DFT results

* Hf2Rh2Au in P4/mbm: DFT (r2SCAN) unscreened free-carrier plasma energy ħω_p 3.51 eV, smallest principal value of unscreened ħω_p 2.84 eV, lowest bulk plasmon energy 12.29 eV, solar absorptivity of the opaque material 44 %, fraction of daylight transmitted by a 10-nm-thick film 27 %, spectral width of the hyperbolic regime 0.00 eV
* monoclinic C21H12OS2 in P2/c: r2SCAN+rVV10 shifted to the HSE06 gap n at 589 nm along the indicatrix axis 16° from the crystallographic c axis 1.65, index of refraction for b-polarized light (589 nm) 2.21, index of refraction at 15° to the a-axis for a wavelength of 589 nm 2.60